Computed values

DFT-LDA predicts that CdGaSn2 (space group P4/mmm) (on the lattice of InGaSn2) (remark: doubtful: it relaxed to a cell whose proportions differ from the given one's by over 8%) has a mean density of states in a window of roughly ±0.2 eV centred on E$_F$ of 0.454 states/eV per atom and a mean Fermi velocity ⟨v$_F$⟩ of 10.66 10⁵ m/s.